First-principles data

GGA-PBEsol run on Zn8Pd (I4/mmm), lithium at the zinc position (Li_Zn) (next to 2 Pd and 10 Zn), 1-in-24 replacement finished: substitution energy = -0.72 eV
HSE06 run on Ga4In12P4As11Te (P3m1) finished: calculated widest gap near the Fermi level = 0.436 eV, calculated gap between filled and empty levels = 0.000 eV